DFT results

When a sheet of MoSeTe (P6_3mc) (2L) is calculated with rSCAN (remark: doubtful), the IP is 4.29 eV.